Computed values

Experiment gives unstrained Si (Si24, orthorhombic, Cmcm) a band gap of 1.3 eV (direct, approximate value). HSE06 gives open-framework Si (Si24) [Cmcm] (under biaxial strain of +1% in the (010) plane, other dimensions fixed) a calculated band gap of 1.04 eV. HSE06 predicts that BaYF5 [P4/mmm] (under biaxial strain of -2.25% in the (001) plane, other dimensions fixed) has a calculated smallest direct gap of 8.864 eV. SG4 gives In2Ga3AlAs6 [P-4m2] a volume of 24.4 Å³ per atom. r2SCAN gives TiRh2Zn [Fm-3m] a phonon-limited resistivity at 300 K of 12.6 μΩ cm.